DFT results

According to PBEsol, PbCu<sub>8</sub> (I4/mmm, no. 139) (keeping the Cu<sub>8</sub>Ge lattice) has a theoretical E<sub>g</sub> of 0.00 eV. At the r²SCAN+rVV10 level, PdNiPt<sub>2</sub>Te<sub>8</sub> (P-1, no. 2) shows a theoretical E<sub>g</sub> of 0.00 eV. According to MN12-SX, ZnCdMg<sub>2</sub>Te<sub>4</sub> (Pm, no. 6) has a theoretical E<sub>g</sub> of 2.12 eV. According to r2SCAN, AlNi2Cu5 (C2/m) (at 10 GPa) has a theoretical E<sub>g</sub> of 0.00 eV.